DFT results

| crystal | symmetry | functional | remark | result |
|---|---|---|---|---|
| CuNiAl | P3m1 | PBEsol | without LO-TO splitting | highest phonon wavenumber at q = 0 (without LO–TO splitting) 365 cm-1 |
| Ru3Ir4Co | Amm2 | SevenNet-l3i5 (machine-learned potential) | - | formation energy per atom 0.01 eV/atom |